| Formula | Space group | System | Theory | Remark | Result |
|---|---|---|---|---|---|
| wurtzite GaN | P63mc | Mn on Ga's site next to P on N's site, charge +1, spin 3/2, about Cs symmetry, nucleus: Mn with 3 N at 1.88 to 1.89 Å and 1 P at 2.21 Å, part of the defect and with the most spin | DD-PBE0 on HSE06 geometries | not checked against measurements | e²Qq/h (⁵⁵Mn) -76.4 MHz |
| monoclinic hafnia | P21/c | substitutional scandium on the hafnium site complexed with the copper interstitial, charge -1, spin 1/2, about C1 symmetry, nucleus: Cu with 3 O at 1.94 to 2.27 Å, 1 Sc at 2.58 Å and 3 Hf at 2.58 to 2.75 Å, part of the defect and with the most spin | HSE06 | transition-metal guests' couplings missed their lab check; this charge is never the stable one | copper-63 hyperfine interaction along the principal axis of weakest coupling 1871 MHz; middle-magnitude principal ⁶³Cu HFCC 1917 MHz; largest-magnitude principal value of the ⁶³Cu hyperfine tensor 2030 MHz; A_iso^core(⁶³Cu) 7.92 MHz |
| amorphous multicomponent oxide with In, Ga and Zn cations in a mole ratio of 3:1:1 | - | Zn atom (with a share of the trapped electrons; neighbours O at 2.07, 2.14, 2.19 and 2.27 Å; nearest metal Zn at 2.73 Å; 1.46 Å from the defect) at an O vacancy (charge 0; the missing O was bonded to 2 In and 2 Zn; nearest metals Zn at 1.4 Å, Zn at 1.5 Å, In at 2.4 Å, In at 2.6 Å and Zn at 3.6 Å) | r²SCAN | such values missed their lab check; a learned potential made the glass; the sign means little, as η is near 1 | C_Q (e²qQ/h) of ⁶⁷Zn -9.1 MHz; EFG asymmetry parameter η 0.90 |
| amorphous indium gallium oxide with an atomic In:Ga ratio of 1:5 | - | O atom (bonded to 2 In and 1 Ga; 3.85 Å from the defect) at an O vacancy (charge 0; the missing O was bonded to 2 In and 2 Ga; nearest metals Ga at 1.0 Å, Ga at 2.2 Å, In at 2.2 Å, In at 2.8 Å and Ga at 3.2 Å) | LAK on r²SCAN geometries | such values missed their lab check; a learned potential made the glass | ¹⁷O quadrupole coupling constant (C_Q) 3.85 MHz |
| amorphous multicomponent oxide with In, Ga and Zn cations in a mole ratio of 5:1:3 | - | Zn atom (bonded to 5 O; to 4 O without the defect; 2.56 Å from the defect) at interstitial H (charge +1; as a hydroxyl; nearest metals Zn at 2.6 Å, In at 2.6 Å, In at 2.7 Å, In at 2.7 Å and In at 2.8 Å) | LAK on r²SCAN geometries | such values missed their lab check; a learned potential made the glass | C_Q (e²qQ/h) of ⁶⁷Zn 29.9 MHz |
| Ge(110):H (1 H per top Ge) | - | etch step (*Ge)(*GeH)2GeF + HF(g) + H2O(g) → (*GeH)2GeF2 + *GeH + H2O(g) (HF breaking the Ge-Ge back bond, with H2O as the proton's relay), 1.36 nm² cell | r²SCAN+rVV10 | not checked against measurements | total adsorption energy of the two co-adsorbed reactants (negative for exothermic adsorption) -0.95 eV; ΔE_rxn with reactants and products at infinite separation -0.05 eV; energy of the adsorbed products relative to the separated reactants -0.17 eV; energy required to desorb the volatile reaction product 0.12 eV |
| bare wurtzite ZnO(10-10) | - | reaction BCl3 → BCl2* + Cl* (dissociative adsorption), 1.34 nm² cell | HSE06-D3(BJ)//r²SCAN+rVV10 | - | calculated thin-slab band gap including surface states before the reaction 2.51 eV; highest occupied orbital energy E_HOMO of the unreacted slab (vacuum level at zero) -6.72 eV; pre-reaction slab LUMO (vs. vacuum) -4.21 eV; calculated thin-slab band gap with surface states for the activated complex 2.56 eV; calculated band gap of the thin slab with adsorbed products (surface states included) 2.55 eV |
| amorphous multicomponent oxide with In, Ga and Zn cations in a mole ratio of 2:1:3 | - | In atom (bonded to 5 O; to 6 O without the defect; 2.20 Å from the defect) at an O vacancy holding one H (charge -1; as H on metal; the missing O was bonded to 2 In, 1 Ga and 1 Zn; nearest metals In at 1.8 Å, In at 2.2 Å, Ga at 2.4 Å, Zn at 2.8 Å and Zn at 3.4 Å) | r²SCAN | such values missed their lab check, which had only other elements; a learned potential made the glass; it may ionize in a larger cell; metals trap two of the electrons, and in HSE06 such forms are almost never as stable as charge +1; includes a lasting rearrangement of the glass | QCC C_Q for In-115 232 MHz; EFG asymmetry parameter η 0.80 |
| hydrogenated amorphous silicon-carbon alloy (a-SiC:H) with 42 at.% H (model composition Si40C44H60) | - | reaction Si-C + HBr → Si-Br + H-C of one molecule with one Si-C bond, at one 1.89 Å bond picked for a low product, with the attacked Si bonded to 4 C, and the leaving C to 1 H and 3 Si at angles of 84°, 113° and 116° to the bond | PBE0-D3(BJ) on r²SCAN+rVV10 geometries | the glass is a bond-switching model | calculated electronic gap of the cell at k = 0 before the gas molecule enters 4.57 eV; calculated Eg(Γ) of the cell in the reactant complex 4.55 eV; calculated Eg(Γ) at the transition state 4.51 eV; calculated Γ-point band gap of the product supercell 4.62 eV |
| gaseous Al(OH)(Me-amd)2 | - | name: bis(N,N'-dimethylacetamidinato)(hydroxo)aluminium | G0W0@ωB97X-D3(BJ)//ωB97X-D3(BJ) | not checked against measurements | binding energy of occupied level 20, counted from the highest, with levels of like energy grouped 22.9 eV; binding energy of occupied level 21, counted from the highest, with levels of like energy grouped 23.7 eV; binding energy of occupied level 22, counted from the highest, with levels of like energy grouped 26.4 eV; binding energy of occupied level 23, counted from the highest, with levels of like energy grouped 28.6 eV; binding energy of occupied level 24, counted from the highest, with levels of like energy grouped 29.1 eV |
| ferroelectric lithium niobate | R3c | substitutional cobalt on the niobium site | DD-RSH-CAM | this charge state isn't settled | shortest Co–O bond length, q = +6 1.74 angstrom; distance of the Co atom from the lattice site, charge +6 1.27 angstrom; shortest Co–O bond length, q = +4 1.81 angstrom; distance of the Co atom from the lattice site, charge +4 0.81 angstrom; shortest Co–O bond length, q = 0 1.83 angstrom; distance of the Co atom from the lattice site, charge 0 0.26 angstrom |
| HCOOH adsorbed on Ir(211) precovered with 1.8 CH2CHCH2 per nm² | - | 1.09 nm² cell | optB88-vdW//rev-vdW-DF2 | the same calculation in rev-vdW-DF2 missed its lab check on clean surfaces | adsorption energy, with more negative values meaning stronger binding -1.11 eV; adsorption energy penalty vs. the clean surface (positive = weaker binding) 0.02 eV |
| diamond(111), with one H on each top C atom | - | band of the antisymmetric deformation of CH3 bonded to N (mixed with the umbrella of CH3 bonded to N; 12 modes per cell) at the reacting site after the step C-H* + Hf(NMe2)4 → C-Hf(NMe2)3* + HNMe2, 0.9 nm² cell | r²SCAN+rVV10 | the product may have lower forms | harmonic wave number of the lowest-energy mode in the band 1451 cm⁻¹; max. harmonic freq. in the band 1502 cm⁻¹; ν̃_harm (E ⊥ surface) 1466 cm⁻¹; harmonic frequency for in-plane polarization 1475 cm⁻¹ |
| ZrO2 in the tetragonal P42/nmc structure with Y replacing 12.5% of the cations, charge-balanced by vacancies on 3.12% of the O sites | - | clamped to the polar phase's (001) plane at 0% biaxial strain, in its own lowest orientation, one quasi-random Zr28Y4O62 cell | r²SCAN | not checked against measurements; the tetragonal cell is distorted, and is tetragonal only on average | smallest of the three pseudocubic lattice parameters 5.112 angstrom; middle pseudocubic lattice parameter 5.129 angstrom; pseudocubic long-axis length 5.298 angstrom |
| amorphous In-Ga-Zn oxide (In:Ga:Zn = 5:1:6) | - | O atom (bonded to 2 In and 2 Zn; 3.30 Å from the defect) at interstitial H (charge +1; as a hydroxyl; nearest metals Zn at 2.4 Å, Ga at 2.6 Å, Zn at 2.6 Å, Zn at 2.7 Å and In at 2.8 Å) | HSE06 on r²SCAN geometries | such values missed their lab check; a learned potential made the glass | ¹⁷O quadrupole coupling constant (C_Q) 1.47 MHz |
| unpassivated Ta(110) surface | - | reaction Ti(NMe2)3* → Ti(NMe2)2* + NMe2* (further dissociation; following Ti(NMe2)4 → Ti(NMe2)3* + NMe2*; the grafted Ti is bonded to three Ta of the surface), 1.23 nm² cell | r²SCAN+rVV10 | not checked against measurements; a structure isn't fully relaxed; the starting surface has a lower form | ΔE_rxn 0.61 eV |
| reaction Al(CH3)(Cp)* → Al(CH3)* + (Cp)* on Al-terminated Ni2Al3(10-11) | - | - | rev-vdW-DF2 | this method puts whole depositions too far uphill | energy change of the surface reaction, each species adsorbed on its own -0.95 eV |
| gaseous GaHF2 | - | name: difluorohydridogallium | binary-encounter-Bethe (BEB) theory on G0W0 levels//ωB97X-D3(BJ) | not checked against measurements | total cross section for ionization by electron impact at 15 eV 0.0893 Å²; total cross section for ionization by electron impact at 20 eV 1.04 Å²; total cross section for ionization by electron impact at 30 eV 2.67 Å²; total cross section for ionization by electron impact at 50 eV 4.47 Å²; total cross section for ionization by electron impact at 70 eV 5.23 Å²; total cross section for ionization by electron impact at 100 eV 5.58 Å² |
| transformation of H3PO4 + Al(OH)2(PH2)(H2O) into P(O)(OH)2(OAl(OH)2(H2O)) + PH3 with H2O as the solvent | - | undissociated molecules at 1 mol/L in pure water, no explicit solvent | ωB97M-V/C-PCM//B3LYP-D4 | checked against only a few measurements | change in Gibbs energy on reaction at 25 °C -140.7 kJ mol⁻¹ |
| a shorted capacitor of polar (Pca21) Hf0.5Zr0.5O2 (111) between Ir(111) electrodes | - | 6 cation planes thick, ordered alloy, fcc Ir strained to fit the film, abrupt single-domain model, polarization counted from cubic fluorite, with 1/2 O removed and 1/2 F added for each outermost cation at its top interface, polarized toward the top interface | RPBE on r²SCAN+rVV10 geometries | not checked against measurements | Φn(top interface) − Φn(stoichiometric top interface) -0.20 eV |
| vacant O site in amorphous In–Zn oxide (In:Zn = 1:3) | - | 153-atom sample no. 5 | HISS + transition-state theory with r²SCAN prefactors | a learned potential made the glass; not checked against measurements | trap-limited defect diffusivity at 100 °C as log10(D in cm²/s), EF at the CBM, trapping in charge state 0 -23.3; trap-limited defect diffusivity at 200 °C as log10(D in cm²/s), EF at the CBM, trapping in charge state 0 -18.4; trap-limited defect diffusivity at 300 °C as log10(D in cm²/s), EF at the CBM, trapping in charge state 0 -15.1; trap-limited defect diffusivity at 400 °C as log10(D in cm²/s), EF at the CBM, trapping in charge state 0 -12.7 |
| SiH2CH3 adsorbed on Si-terminated MnP-type RhSi(011) (axes b < a < c) precovered with 4.4 CH2CHCH2 per nm² | - | 1.58 nm² cell | optB88-vdW//rev-vdW-DF2 | the same calculation in rev-vdW-DF2 missed its lab check on clean surfaces | E_form (ref. CH4(g), SiH4(g), H2(g)) -0.04 eV; adsorption energy penalty vs. the clean surface (positive = weaker binding) 0.89 eV |
| zinc-blende GaAs | F-43m | O on As's site next to Si on Ga's site, charge +1, spin 1/2, about C1 symmetry, nucleus: Ga with 4 As at 2.45 to 2.46 Å, 4.08 Å from the atom with the most spin | DD-PBE0 on HSE06 geometries | this charge is never the stable one | Voronoi spin population of the atom 0.023 electrons |
| α-quartz silica | - | substitutional germanium on the silicon site complexed with a vacant oxygen site, net spin 1 μB at charge +1 and 0 μB at charge 0, in a metastable form at charge 0 | HISS | one charge is never the lowest (negative U) | total mass-weighted distortion ΔQ (+1/0) 3.37 amu^½ Å; maximum atomic displacement between charge states +1 and 0 0.36 angstrom |